Simulation summary

Formula & Symmetry & Case & Functional & Remark & Result \\
\hline
PtS6SnZr & P3m1 & (0001) in-plane biaxial strain of +1% & DFT-LDA & - & hole conductivity effective mass (directional harmonic mean) 1.556 m_e \\
C2N2S2Se & Pnma & +2.4% biaxial strain in the (001) plane & rVV10 & - & hole conductivity effective mass (directional harmonic mean) 2.533 m_e; strain energy per atom 1.374 meV atom⁻¹; direction-averaged in-plane stress σip (positive for tension) 0.464 GPa \\
GeS4Zn3 & Pmm2 & - & DFT (PBEsol) & - & hole conductivity effective mass (directional harmonic mean) 0.794 m_e \\
C9H11ClN2O & P-1 & - & optB88-vdW & doubtful & hole conductivity effective mass (directional harmonic mean) 1.970 m_e \\
Br3Ca2Cl4Cs4I & Amm2 & +1% uniaxial strain parallel to [010] & DFT (PBEsol) & doubtful & hole conductivity effective mass (directional harmonic mean) 1.558 m_e \\
xenon & P63/mmc & P = 4 GPa & r2SCAN+D3(BJ) & - & hole conductivity effective mass (directional harmonic mean) 0.920 m_e \\
MoTlOCl4 & C2 & - & TASK & - & hole conductivity effective mass (directional harmonic mean) 1.213 m_e; maximum site-projected spin moment 0.953 μB \\
Br2CuFeI2 & P1 & (001) in-plane biaxial strain of -1% & r2SCAN+rVV10 & doubtful & hole conductivity effective mass (directional harmonic mean) 1.485 m_e \\
BaGe7P12 & R-3 & - & SCAN & - & hole conductivity effective mass (directional harmonic mean) 0.467 m_e \\
hexachlorobenzene (perchlorobenzene) & - & under biaxial strain of +1% in the (100) plane, other dimensions fixed & r2SCAN+D3(BJ)-ATM & - & hole conductivity effective mass (directional harmonic mean) 3.176 m_e; strain energy per atom 0.223 meV atom⁻¹; direction-averaged in-plane stress σip (positive for tension) 0.203 GPa \\
BaPb2Te3 & P-3m1 & - & vdW-DF2 & - & hole conductivity effective mass (directional harmonic mean) 0.319 m_e; Voigt–Reuss–Hill shear modulus 18.52 GPa; Young's modulus (Voigt–Reuss–Hill average) 46.83 GPa; elastic stiffness c11 56.24 GPa; elastic stiffness c12 16.53 GPa \\
BrCl6K & C2/m & - & DFT (PBEsol) & doubtful & hole conductivity effective mass (directional harmonic mean) 1.104 m_e \\
C2N2Se3 & Pnma & P = 2 GPa & r2SCAN+D3(BJ) & doubtful & hole conductivity effective mass (directional harmonic mean) 1.173 m_e \\
ErKS2 & P63/mmc & - & HSE03 & - & hole conductivity effective mass (directional harmonic mean) 0.631 m_e; maximum site-projected spin moment 2.998 μB \\
HfPdS6Zr & P1 & (010) in-plane biaxial strain of +1% & rev-vdW-DF2 & - & hole conductivity effective mass (directional harmonic mean) 0.628 m_e; strain energy per atom 1.637 meV atom⁻¹; direction-averaged in-plane stress σip (positive for tension) 1.132 GPa \\
C3H3BrO2 & Cmc21 & P = 1 GPa & vdW-DF-C09 & - & hole conductivity effective mass (directional harmonic mean) 5.046 m_e \\
AgClSrTe & P4/nmm & - & LMBJ & - & hole conductivity effective mass (directional harmonic mean) 0.724 m_e \\
Ba4Br10Pb & I4/m & - & AM05 & doubtful & hole conductivity effective mass (directional harmonic mean) 0.948 m_e \\
CdMg2SSe2 & Imm2 & - & DFT (PBEsol) & - & hole conductivity effective mass (directional harmonic mean) 0.495 m_e \\
Si2C3 & C2/m & - & r2SCAN meta-GGA & - & hole conductivity effective mass (directional harmonic mean) 0.404 m_e; median of the energy distribution of optical transitions 6.202 eV \\
BaPbHgO2I2 & Cm & - & HLE17 & - & hole conductivity effective mass (directional harmonic mean) 1.734 m_e \\
C28H30O2S2 & P-1 & P = 3 GPa & DFT-LDA & - & hole conductivity effective mass (directional harmonic mean) 1.548 m_e \\
CaAl2S4 & I422 & - & DFT-LDA & doubtful & hole conductivity effective mass (directional harmonic mean) 1.080 m_e \\
Cs2KGaF6 & Fm-3m & +3% uniaxial strain along [001] & DFT (PBEsol) & doubtful & hole conductivity effective mass (directional harmonic mean) 9.251 m_e \\